DFT results

According to DFT-LDA, AgGa2Se4 in I-4 has a DOS near E_F (about ±0.4 eV) of 0.620 states/eV per atom. At the r2SCAN meta-GGA level, AgCu3In4Te8 in P1 shows a lattice constant a of 6.291 Å, a unit-cell parameter b of 7.717 Å and a lattice constant c of 11.78 Å. At the HSEsol level, a selenium-on-oxygen substitution (Se_O) in Hf2O in Pnnm (1 out of 8) shows a DOS near E_F (about ±0.4 eV) of 0.241 states/eV per atom. According to HSE06 hybrid DFT, La4Ag3Sn in I4/mmm has a DOS near E_F (about ±0.4 eV) of 0.818 states/eV per atom. According to mBEEF, Ge substituting for O (site 3 of 4) in NbVO5 in Pnma (1 in 20) (remark: doubtful: differences from other cells or methods may come from unequal k-meshes, smearings or other settings) has a highest spin moment of any atom of 1.806 Bohr magnetons. At the HSE06 hybrid DFT level, a molybdenum-on-rhodium substitution (Mo_Rh) in VRh3 in Pm-3m (1 out of 24) shows a DOS near E_F (about ±0.4 eV) of 0.454 states/eV per atom. At the GAM level, MgNbRuIr in F-43m shows a calculated energy of the lowest unoccupied state relative to the highest occupied state of 0.000 eV. According to DFT (PBEsol), RaMnSbF in P4/nmm (remark: not the ground state) has a transverse sound velocity v_t of the polycrystalline aggregate of 1.511 km s⁻¹ and a Debye temperature Θ_D from the average sound velocity of 173.9 K. At the r²SCAN+SOC level, the ZrTiSn (10-10) surface in P-62m (6.4 Å thick layer) shows a workfunction of 3.86 eV. At the HSE06 hybrid DFT level, the (110) surface of CaSiN2 in I-42d (3.7 Å film) shows a calculated electronic band gap of 3.18 eV. When bulk CaSiN2 (orthorhombic, Pbca) is measured, the optical gap is 4.16 eV (powder, diffuse reflection spectrum). According to DFT (PBEsol), a zinc-on-thallium substitution (Zn_Tl) in ordered TlTe0.5S1.5 in Pnma (1 out of 8) (remark: doubtful) has a total spin magnetic moment of the cell of 0.334 Bohr magnetons and a highest spin moment of any atom of 0.093 Bohr magnetons. At the HSE06 hybrid DFT level, the (010) surface of Ga4AlP3Sb2 in Cm (8.1 Å film) shows a CBM depth below vacuum of 3.86 eV.